I_Se (site 4 of 4) in ordered Hf0.5Zr0.5SSe [P3m1, trigonal] (substitution level 1/16) was studied in r2SCAN+D3(BJ)-ATM, where its calculated largest eigenvalue gap in the neighborhood of the Fermi level equals 0.715 eV and its calculated HOMO-LUMO energy gap ΔEHL equals 0.000 eV.
Within hybrid DFT (HSE06), zinc indium manganese sulfide (Zn2In3MnS8) [R-3m, rhombohedral] is found to have a calculated energy band gap of 0.00 eV.